When alpha-magnesium sesquicarbide (ε_biax = +1% in the (001) plane) is calculated with DFT-PBEsol (remark: doubtful), the hole mass (harmonic mean over directions) is 1.244 m_e.

We ran PBEsol+DMFT on Y2Mn3CoGa4 (P-4m2) (on the lattice of Y2Mn3CoSi4) and found that its largest lasting moment of a d shell in the paramagnet is 2.684 μB and its largest instantaneous moment of a d shell is 3.081 μB.